Calculated properties

ordered Cs0.875Na0.125Si (space group Pa-3); DFT-r2SCAN; computed direct gap E_g^dir: 1.97 eV
Cs2HgCd2Se4 (space group C2/m); r2SCAN+rVV10; computed direct gap E_g^dir: 1.09 eV; computed fundamental gap including spin–orbit effects: 1.05 eV
VHfCa2O6 (space group C2/m); DFT-HSE06; computed direct gap E_g^dir: 2.63 eV; computed fundamental gap including spin–orbit effects: 2.62 eV
AcSm2Cs3Te6 (space group C2/m); DFT-HSE06 (remark: 4f levels left out); computed direct gap E_g^dir: 2.56 eV; computed fundamental gap including spin–orbit effects: 1.81 eV; computed SOC-corrected minimum direct gap: 2.42 eV
BiCa2SrP (space group P4/mmm); DFT-HSE06; computed direct gap E_g^dir: 0.39 eV; computed fundamental gap including spin–orbit effects: 0.00 eV
copper(I) bromide-IV (space group P4/nmm); DFT-HSE06; computed direct gap E_g^dir: 2.52 eV; computed fundamental gap including spin–orbit effects: 2.46 eV; vs observed: CuBr (zinc blende, F-43m): band gap 3.05 eV (298 K); CuBr (zincblende, F-43m): band gap 3.0 eV (direct, approximate)
C18H18O2 (space group P-1); DFT-HSE06; computed direct gap E_g^dir: 4.43 eV; computed fundamental gap including spin–orbit effects: 4.43 eV
BeLiRbBr4 (space group P2_1/m); r2SCAN+rVV10; computed direct gap E_g^dir: 4.81 eV
Fr2SnS4 (space group C2/m); r2SCAN+rVV10; computed direct gap E_g^dir: 2.39 eV; computed fundamental gap including spin–orbit effects: 2.27 eV; computed SOC-corrected minimum direct gap: 2.39 eV
Bi2Se2Cl7 (space group P4/n); r2SCAN+rVV10; computed direct gap E_g^dir: 1.69 eV; computed fundamental gap including spin–orbit effects: 1.62 eV
Na2PbI4 (space group Cmmm); DFT-HSE06; computed direct gap E_g^dir: 3.74 eV; computed fundamental gap including spin–orbit effects: 2.92 eV; computed SOC-corrected minimum direct gap: 3.04 eV
C12H12CdI2N2 (space group C2/c); DFT-HSE06; computed direct gap E_g^dir: 2.99 eV; computed fundamental gap including spin–orbit effects: 2.99 eV; computed SOC-corrected minimum direct gap: 2.99 eV
K2Pd(CN)4 (potassium tetracyanopalladate(II)) (space group P2_1/c); DFT-r2SCAN; computed direct gap E_g^dir: 4.26 eV
Rb2DyBiSe4 (space group P2/m); DFT-HSE06 (remark: 4f levels left out); computed direct gap E_g^dir: 2.57 eV
RuCuLi2F8 (space group Cmmm); r2SCAN+U; computed direct gap E_g^dir: 0.93 eV
Bi2Ba3S7 (space group C2/m); r2SCAN+rVV10; computed direct gap E_g^dir: 1.93 eV; computed fundamental gap including spin–orbit effects: 1.75 eV